Q: What does r²SCAN+U+rVV10 give for As2H4Mn3O8 [#147]?
A: The modulus of rigidity is 20 GPa and the elastic modulus is 51 GPa.

Task: estimate the DFT (r2SCAN) result for BiMg2Mo6O24Sc [#4].
Answer: enthalpy of formation -2.22 eV per atom

Q: What does DFT (r2SCAN) give for the Hf7N14Sc6Th(10-11) surface [#148]?
A: The surface formation energy is 1.88 J m⁻².

Q: What does r²SCAN+D4 give for Ga2GeSe4 [#164]?
A: The crystal density is 5.06 g/cm^3.

Q: What does r²SCAN+rVV10 give for GeNb3S6 [R-3c]?
A: The modulus of rigidity is 52 GPa and the elastic modulus is 125 GPa.

Q: What does DFT (r2SCAN) give for Ca2Al6O11 [Pnnm]?
A: The bulk modulus B is 109 GPa.

Q: What does DFT (r2SCAN) give for NPtTi3 [#221]?
A: The enthalpy of formation is -1.34 eV per atom.

Q: What does r²SCAN+rVV10 give for CdHg3Se8Zn4 [#81]?
A: The bulk modulus B is 60 GPa.